Calculated properties

Pca2_1 ZrO₂ (100) slab in vacuum (6 cation layers), polar axis c, 1×2 cell, bare, 2 Lu for Zr and 1 O vacancy per 51 Å² cell, dopants in the middle layers by r2SCAN+rVV10 (remark: not checked against measurements; the doped film is only metastable; the k-mesh can miss a band edge; 4f levels left out) → higher of the two faces' vacuum levels minus the valence band edge energy 7.58 eV, ionisation energy on the lower-vacuum-level side 7.30 eV, electron affinity χ on the side with the higher vacuum level 3.84 eV, electron affinity Eea of the termination with the lower vacuum energy 3.55 eV, theoretical band gap (counting any surface states) 3.74 eV
bixbyite In₂O₃ (Ia3̄), Pd on the In site, charge 0, spin 1/2, on the In site with 6 O at a mean 2.18 Å, about Ci symmetry, nucleus: In with 6 O at 2.13 to 2.23 Å, 3.32 Å from the atom with the most spin, mean of 2 alike by HSE (remark: rough, as it's sensitive to the k-mesh; the isotropic part lacks core polarization) → ¹¹⁵In isotropic hyperfine constant -10.1 MHz, anisotropic ¹¹⁵In hyperfine interaction constant b (A∥ = a + 2b) 0.22 MHz
HCO on Ru(101̄5) with 2.4 Me-amd nm⁻² preadsorbed, 1.69 nm² cell, Me-amd: N,N'-dimethylacetamidinate by rev-vdW-DF2 (remark: an adsorbed state may be short-lived) → net QTAIM charge on the adsorbate -0.88 e, work function change upon adsorption, ΔΦ -0.05 eV, harmonic ν_max of the adsorbate 1812 1/cm
V_O in amorphous In-Si-O (In:Si = 14:1 at. ratio), averaged across sites by DD-PBE0 (remark: a learned potential made the glass; leaves out levels buried in the valence band, so may be too shallow; some of its traps are shallow in r2SCAN, and may ionise in a larger cell) → occupied Kohn–Sham defect level relative to the CBM, q = 0 -1.46 eV
pristine CoSi₂(111) slab with Si-Co-Si trilayer termination after O adsorption at 8.2 per nm², reaction H2O(g) → O(surface) + H2(g), surface area of 1.10 nm² per cell by r2SCAN+rVV10 (remark: not checked against measurements; a rebuilt layer, which a real surface needn't reach) → mean reaction energy between zero coverage and this coverage -1.40 eV
4H-SiC, complex of a C vacancy and vanadium on the Si site, C on h and Si on k, m = 0 μB at charge -1, m = 1 μB at charge -2, q = -1 in a metastable configuration by HSE (remark: may be a broken-symmetry spin state; a lower electronic state was found; such energies were too low in their lab check) → vertical emission energy for radiative electron capture at charge state -1 0.50 eV, vertical excitation energy from the defect level to the CBM, initial charge state -2 1.34 eV, photon energy of vertical emission on hole capture at charge -2, if radiative 1.80 eV, vertical photoionisation energy for hole release from charge state -1 2.64 eV
bare Ta(110) slab, surface Ta atom (bonded to H and 10 Ta, and to C and Al of the adsorbate; 0.1 Å above the adsorbate-free surface's top heavy atom) beside reacted AlMe3 (split into C2H5Al (on Ta), H (on Ta) and CH3 (on Ta)), adsorbed at an areal density of 0.81/nm² by PBEsol ΔSCF on r2SCAN+rVV10 geometries (remark: its lab check passed, but had no case like this; other products may be lower) → Ta 4f7/2 binding energy (referenced to the Fermi level, calibrated to one measured line) 22.21 eV, Ta 4f7/2 binding energy shift relative to the substrate peak 0.65 eV
(101̄4) surface of NiCl₂, ligand transfer Cl* + SiI(CH3)3 → I* + SiCl(CH3)3, which hands I to a top Ni atom (originally bonded to 5 Cl), surface area of 1.44 nm² per cell by transition-state theory on rev-vdW-DF2//r2SCAN+rVV10 (remark: r2SCAN+rVV10 missed its lab check on barriers) → base-10 logarithm of the forward rate constant in s⁻¹ at 150 °C, with the adsorbed state as the initial state 1.1, base-10 logarithm of the forward rate constant in s⁻¹ at 250 °C, with the adsorbed state as the initial state 3.3, base-10 logarithm of the forward rate constant in s⁻¹ at 350 °C, with the adsorbed state as the initial state 4.7
protonolysis reaction CrO₂Cl₂(g) + HI(g) → CrO₂ClI(g) + HCl(g) by PBE0-D3(BJ)//ωB97X-D3(BJ) (remark: the same calculation in ωB97M-V missed its lab check on activation energies) → enthalpy of the singlet transition state relative to the separated reactants at 298 K 63.1 kJ/mol
bare, unpassivated (1̄11) surface of the monoclinic polymorph of ZrO₂, S atom (in C4H9S; bonded to C, and to Zr of the surface; accepting an H bond from O) of reacted BuSH (split into C4H9S (on Zr) and H (on O)), adsorbed at an areal density of 0.75/nm² by r2SCAN ΔSCF on r2SCAN+rVV10 geometries (remark: its lab check passed, but had no case like this; other products may be lower) → S 2p3/2 BE (vs. E_vac of the adsorbate-free surface, one-point calibration to experiment) 166.36 eV
a Si dangling bond (backed by three C) with added SH near the interface of SiO2 on the polar faces of 4H-SiC (model 3), 0.7 Å into the 4H-SiC from interface 1, the Si face, (0001), of 4H-SiC against SiO2 by TASK (remark: one site in one model; one charge is only metastable; a lower structure may be missing; the passivant also bonds to other atoms; its rebonding leaves an atom further out short of a bond; its depth differs with its charge; the same calculation in HSE06 missed its lab check) → (+2/0) charge transition level above the VBM of 4H-SiC -0.77 eV
amorphous InGaZnO_x (In/Ga/Zn molar ratio 2/1/1), Zn atom (bonded to 4 O; 2.68 Å from the defect) at interstitial H (charge -1; as H on metal; nearest metals In at 1.8 Å, In at 1.9 Å, Zn at 2.7 Å, Zn at 3.0 Å and In at 3.2 Å) by LAK on r2SCAN geometries (remark: such values missed their lab check; a learned potential made the glass; usually not the lowest form at this charge) → electric quadrupole interaction constant C_Q(⁶⁷Zn) -29.9 MHz